formula  symmetry  system  method  average volume per atom [Å3/atom]
CaAgZnSi2  I-4m2  +1.5% biaxial strain in the (001) plane  r²SCAN  18.8